{"formula": "Li3BO3", "sg": "P21/c", "xc": "DD-RSH-CAM", "calculated energy gap [eV]": 10.07}
{"formula": "cubic C1 Tl2 Y6", "sg": "No. 225", "xc": "r²SCAN", "atomic volume [Å3/atom]": 26.1}
{"formula": "NbWSe4", "sg": "P-6m2", "xc": "rev-vdW-DF2", "magnetic moment per atom [μB/atom]": 0.00}
{"formula": "InS", "sg": "Fm-3m", "xc": "r2SCAN+rVV10", "rigidity modulus [GPa]": 16, "Young's modulus (Y) [GPa]": 44}
{"formula": "orthorhombic Ca2Sb2O7 (calcium pyroantimonate)", "sg": "No. 74", "xc": "ensemble Monte Carlo (on r2SCAN's valleys corrected by HSE06)", "maximum of the electron velocity–field curve [10⁷ cm/s]": 2.19, "E-field to attain 90% of max. electron velocity [kV/cm]": 470, "Monte Carlo electron mobility along the field [cm2/V·s]": 100, "average electron energy at 300 kV/cm [eV]": 0.091, "mean electron velocity over the first 50 nm of travel (E = 300 kV/cm) [10⁷ cm/s]": 1.46, "electron drift velocity at 300 kV/cm [10⁷ cm/s]": 1.52}
{"formula": "orthorhombic Sc3 Se4", "sg": "No. 65", "xc": "r²SCAN", "heat of formation [eV per atom]": -1.96}
{"formula": "orthorhombic Co5 Ge1 Mn6", "sg": "No. 47", "xc": "r²SCAN", "magnetic moment per atom [μB/atom]": 1.58}
{"formula": "K2Mg2Si2O7", "sg": "P-31m", "xc": "strained cells' levels (r2SCAN, without spin-orbit coupling)", "deformation potential constant E1 for electrons [eV]": 6.4}
{"formula": "CaAl2Si2-type BaMg2As2", "xc": "r²SCAN", "rigidity modulus [GPa]": 37, "Young's modulus (Y) [GPa]": 88}
{"formula": "cubic Ge3 O12 Sb4", "sg": "No. 220", "case": "(110) slab", "xc": "r²SCAN", "γ_surf [J/m²]": 0.68}
{"formula": "monoclinic Bi1 Ca1 O5 Ta1", "sg": "No. 4", "case": "(21-1) slab", "xc": "r²SCAN", "γ_surf [J/m²]": 0.82}
{"formula": "tetragonal Ta1 V1 W1", "sg": "No. 129", "xc": "r²SCAN", "heat of formation [eV per atom]": -0.03}
{"formula": "AcAlO3", "sg": "Pm-3m", "xc": "PBEsol, with the gap widened to HSE06's", "high-frequency dielectric constant with the band gap corrected to the HSE06 value": 4.0, "static dielectric constant with the band gap corrected to the HSE06 value": 25.1}
{"formula": "tetradymite-type Sb2Te2Se", "sg": "R-3m", "xc": "r2SCAN+rVV10", "magnetic moment per atom [μB/atom]": 0.00}
{"formula": "hexagonal Au1 Lu1 S2", "sg": "No. 194", "case": "(11-20) slab", "xc": "r²SCAN", "γ_surf [J/m²]": 0.64}
{"formula": "cubic Ge1 Ni6 O8", "sg": "No. 225", "xc": "r2SCAN+U", "incompressibility [GPa]": 186}